Simulation summary

When ZrRh<sub>4</sub>Ga<sub>3</sub> (R-3m, rhombohedral) (-1% equibiaxial strain in (0001)) is calculated with PBEsol, the V/N is 14.2 Å^3/atom.
When Fe<sub>7</sub>Ni<sub>5</sub> (Pmm2, orthorhombic) is calculated with EAM (force field), the V/N is 11.3 Å^3/atom.